Compound  Space group  Case  Method  N(E) within ~0.4 eV of EF [states/eV per atom]
NiAs-type IrSn  P63/mmc  Bi substituting for Ir, 8.33% Bi  HSE  0.377
A15 PtMo₃  -  Ni dopant on a Pt site (Ni(Pt)), 1 in 8  GGA-PBEsol  0.990